formula  space group  system  method  remark  result
β-Ga$_{2}$O$_{3}$  -  C at an interstitial site, charge +1, spin 1/2, about C1 symmetry, nucleus: Ga with 3 O at 1.82 to 1.86 Å and 1 C at 1.89 Å, 1.89 Å from the atom with the most spin  r2SCAN on HSE06 geometries  this charge is never the stable one; the sign means little, as η is near 1  ⁶⁹Ga quadrupolar coupling constant C$_{Q}$ -33.1 MHz
wurtzite GaN  P63mc  Cd on Ga's site next to Mg on Ga's site, charge -1, spin 1/2, about Cs symmetry, nucleus: Ga with 4 N at 1.93 to 1.96 Å, 5.12 Å from the atom with the most spin, mean of 2 alike  DD-PBE0 on HSE06 geometries  -  ⁶⁹Ga quadrupolar coupling constant C$_{Q}$ 4.57 MHz; Voronoi atomic spin population ρ 0.002 electrons
4H-SiC  P63mc  Ga on Si's site next to interstitial H, 4H polytype, charge -1, spin 1/2, on the quasi-cubic site of Si, about Cs symmetry, nucleus: Ga with 4 C at 1.99 to 2.01 Å, part of the defect, 2.42 Å from the atom with the most spin  PBEsol on HSE06 geometries  this charge is never the stable one  ⁶⁹Ga quadrupolar coupling constant C$_{Q}$ -3.52 MHz; Voronoi atomic spin population ρ 0.010 electrons